Compound & Symmetry & System & Method & Minimum distance between the two palladium atoms [Å] \\
\hline
Sc₁₄Hf₁₄Ir₁₉Pd₂ & P1, triclinic & dopants close together & r2SCAN meta-GGA & 3.137 \\
PdB₁₁Si₄ & P1, triclinic & dopants close together & r2SCAN meta-GGA & 3.002 \\
Zr₄Ni₇PdSb₄ & Cmc2₁, orthorhombic & far configuration & r2SCAN meta-GGA & 4.837 \\